DFT results

PBEsol predicts that orthorhombic Co1 Fe14 Ni1 (Cmmm, No. 65) (biaxial ε_∥ = -1%, (001) plane) has a magnetic moment of 2.2 μ_B/atom.
PBEsol gives tetragonal K1 La1 O6 Ru2 (P4/mmm, No. 123) (sheared by +1.2% between the [110] and [001] axes) (remark: doubtful) a magnetic moment of 0.1 μ_B/atom.
WC predicts that fcc Ni has a magnetic moment of 0.6 μ_B/atom. Measurements on Ni (Fm-3m) find a saturation moment per atom of 0.6 μB (fcc).
PBE+U gives monoclinic La2 Mn1 O6 V1 (P21/c, No. 14) a magnetic moment of 0.6 μ_B/atom.
PBEsol predicts that Ru3Co6Cu5 (P3m1) (+1% uniaxial strain along [0001], other dimensions held) has a magnetic moment of 0.6 μ_B/atom.
r2SCAN gives monoclinic Ba1 C2 Ni1 O6 (C2/m, No. 12) a magnetic moment of 0.0 μ_B/atom.
PBEsol predicts that hexagonal Au1 Co2 (P63/mmc, No. 194) (at a pressure of 6 GPa) has a magnetic moment of 1.2 μ_B/atom.
PBEsol predicts that cubic Co1 Fe1 La2 O6 (Fm-3m, No. 225) has a magnetic moment of 0.5 μ_B/atom.